Calculations on Li6TlIrO6 (No. 166) with r2SCAN yield a mean electron effective mass of 7.60 m_e.